Calculated properties

Formula  Case  Functional  Remark  Result
clean (0001) facet of Ru  reaction Ru(dmbd)(CO)3 → Ru(dmbd)(CO)3* (between the inhibitors; Ru(dmbd)(CO)3 = tricarbonyl(2,3-dimethylbutadiene)ruthenium) at a full inhibitor layer of ethanol (bound by EtOH → C2H5O* + ½ H2; 5.7 per nm²), less one molecule per cell,, 1.57 nm² cell  rev-vdW-DF2//r2SCAN+rVV10  not checked against measurements; other bonds change too; the inhibitors move aside, over an unknown barrier  reaction energy to the adsorbed products, relative to the separated reactants -1.47 eV
the reaction Mo(CH2CHCH2)* → Mo(CH2CCH2)* + H* on Mo(111)  -  optB88-vdW//rev-vdW-DF2  this method puts whole depositions too far uphill  energy of reaction with all species adsorbed separately 0.02 eV